Simulation summary

compound  symmetry  case  theory  result
rhombohedral K2Cd17  R-3m, No. 166  wavelength: 633, thickness: 10  PBEsol, for the best-conducting or the mean polarisation  energy of the lowest plasmon for the best-conducting or the mean polarisation 7.75 eV
rhombohedral Na3TaSeS3  R3c, No. 161  -  r²SCAN+rVV10  largest coupling of a longitudinal thickness vibration 8.5 %; largest longitudinal piezoelectric strain coefficient 24.0 pC/N; largest longitudinal piezoelectric stress coefficient 0.55 C/m²; largest transverse coefficient e31,f of a clamped film 0.29 C/m²; largest longitudinal piezoelectric voltage coefficient 235.6 mV m/N; largest harvesting figure e31,f²/ε 1.0 GPa
smirnite (Bi2O2(TeO3))  -  -  r²SCAN+rVV10  net moment 0.00 μB per atom
cubic Zn3Al  Pm-3m, No. 221  -  r2SCAN  density 6.24 g/cm³; energy above competing phases 40 meV/atom; cohesive energy 1.96 eV/atom; states at Fermi level 0.29 per eV per atom
tetragonal AlAsO4  I4_1md, No. 109  (3 1 0)-oriented surface  r2SCAN  surface energy 1.33 J/m²
NaBa4Sc2B8O18Cl3  P42nm  -  r²SCAN, for one domain at 0 K  size of the longitudinal piezoelectric coefficient d along c 9.5 pC/N
tetragonal ZnB2O4  I-4, No. 82  temperature: 300  r2SCAN  lattice thermal conductivity along c at 300 K by the Boltzmann equation in r2SCAN 28.87 W/(m K)
monoclinic Ca2AuO3  C2/m, No. 12  -  r²SCAN with independent particles and HSE06's gap, at long wavelengths  long-wave birefringence by independent particles 0.566; long-wave refractive index by independent particles 2.47